Simulation summary

r2SCAN+rVV10 run on SnSi₂CGe₂ (space group Imm2) finished: near-Fermi-level density of states (DOS, window half-width ≈ 0.2 eV) = 0.189 states/eV per atom
DFT-PBEsol run on PbBiVO5 (space group P-1) finished: average volume per atom = 15.7 Å³/atom
DFT-PBEsol run on ordered Cs₀.₅Rb₀.₅Au (space group P4/mmm) finished: harmonic mean of the directional hole effective masses = 0.131 m0, G_Hill = 8.16 GPa, VRH Young's modulus = 20.87 GPa, C11 = 23.09 GPa, C12 = 11.83 GPa
DFT-HSE06 run on Hf₂WAu (space group P4/mmm) finished: near-Fermi-level density of states (DOS, window half-width ≈ 0.2 eV) = 0.648 states/eV per atom, Fermi velocity averaged over the Fermi surface = 4.748 10⁵ m/s, G_Hill = 54.11 GPa, VRH Young's modulus = 145.8 GPa, C11 = 239.0 GPa, C12 = 142.1 GPa
DFT-HSE06 run on In₄PN₂Sb (space group P-4m2) finished: formation energy per atom = 0.17 eV per atom
DFT-PBEsol run on Mn₅NiSn₂N₂ (space group I4/mmm) (remark: doubtful) finished: formation energy per atom = -0.25 eV per atom
DFT-PBEsol run on TaPd₂Pt (space group P4/mmm) finished: C13 = 200.2 GPa, C33 = 331.1 GPa, C44 = 67.29 GPa, ν (Hill average) = 0.377, longitudinal sound velocity vl (polycrystalline) = 4.601 km/s, isotropic aggregate VS = 2.042 km/s
DFT-PBEsol run on MoPt2Al (space group P4/mmm) finished: C13 = 204.2 GPa, C33 = 342.4 GPa, C44 = 103.7 GPa, ν (Hill average) = 0.321, longitudinal sound velocity vl (polycrystalline) = 5.135 km/s, isotropic aggregate VS = 2.636 km/s